Computed values

At the r2SCAN+rVV10 level, TlLaS2 [R-3m] shows a mean atomic volume of 28.8 Å³/atom.
According to r2SCAN, cubic RbRuO₃ [Pm-3m] has a formation enthalpy of -1.26 eV per atom.
At the r2SCAN level, monoclinic NaBH₄S₄ [Cc] shows a theoretical smallest direct band-gap energy Eg,dir of 4.27 eV.
At the r2SCAN+U level, monoclinic KYCo₂O₅ [P2/c] shows a theoretical smallest direct band-gap energy Eg,dir of 1.63 eV.